With LDA, we obtain for ordered Cs0.5Rb1.5Se3 in Cm ((001)-plane biaxial strain: -3%) a me* of 0.51 m_e.
With PBE+D3(BJ), we obtain for NaSbCl2I2 in P3m1 a me* of 0.93 m_e.
With PBE+D3(BJ), we obtain for Ga3PAs2 in Cm (under uniaxial strain of -1.2% in the [001] direction) a me* of 0.06 m_e.
With r²SCAN, we obtain for ScAlNb2O8 (scandium aluminum niobium oxide) in C222 ((010)-plane biaxial strain: +1.2%) (remark: doubtful) a me* of 0.53 m_e.
Calculations on hexagonal LiZnSb in P63mc with r²SCAN (remark: doubtful) yield a me* of 0.14 m_e.
With rSCAN, we obtain for LaScTa2O8 (lanthanum scandium tantalum oxide) in P2 a me* of 2.36 m_e.
Calculations on ZnSiO3 in Cm with GGA-PBEsol yield a me* of 0.31 m_e.
Calculations on Al3B5N8 in Imm2 (at 1.5 GPa) with optB88-vdW yield a me* of 0.87 m_e.
Calculations on Sc2In3GaN6 in Cm (+2.4% biaxial strain in the (001) plane) with LDA yield a me* of 0.17 m_e.
Calculations on aktashite (Cu6Hg3As4S12) with GGA-PBE (remark: doubtful: the gap is so narrow that the bands may be inverted) yield a me* of 0.08 m_e.
With MS2, we obtain for ilmenite CdSnO3 in R-3 a me* of 0.18 m_e.
With GGA-PBE, we obtain for In3Ga2AlN6 in Cm (+1% uniaxial strain along [001]) a me* of 0.08 m_e.
Calculations on Ba2TiSnO6 (barium titanium tin oxide) in P4/mmm (+2% strain along [001], no Poisson relaxation) with r²SCAN yield a me* of 0.39 m_e.
Calculations on BaAg2ZrTe4 (barium silver zirconium telluride) in Cmm2 (+1% strain along [010], no Poisson relaxation) with GGA-PBE yield a me* of 0.52 m_e.
With WC, we obtain for ordered Mg0.75Zn0.25O in Cmmm a me* of 0.29 m_e.
Calculations on In2ScAlN4 in Pm with GGA-PBEsol yield a me* of 0.16 m_e.
Calculations on ordered Sn0.75Si0.25C in Amm2 (Imm2 configuration) with vdW-DF-cx yield a me* of 0.28 m_e.
With PW91, we obtain for Na3NbO8 in I-42m (+1% biaxial strain in the (001) plane) a me* of 2.39 m_e.
Calculations on ordered Sn0.25Ge0.25Si0.5O2 in Cmm2 with GGA-PBE yield a me* of 0.27 m_e.
Calculations on BaHgO2 (barium mercury oxide) in R-3m (under uniaxial strain of +1.6% in the [1-100] direction) with LDA yield a me* of 0.54 m_e.
With GGA-PBE, we obtain for orthorhombic tridymite (SiO2) in C2221 a me* of 0.55 m_e. In the lab, SiO2 (amorphous) shows an electron mass of 0.5 m_e (film, tunnelling effective mass, thermally grown thin oxide, Fowler-Nordheim tunnelling).
With GGA-PBEsol, we obtain for Ba2SrTi3O9 in P-3m1 a me* of 0.54 m_e.
Calculations on ordered Zn0.5Cd0.5Sn2O3 in Cm ((010)-plane biaxial strain: +1.5%, cell clamped out of plane) with GGA-PBE yield a me* of 0.81 m_e.
With GLLB-SC, we obtain for Zr3Ge3N8 in R3 ((0001)-plane biaxial strain: -2%) a me* of 1.09 m_e.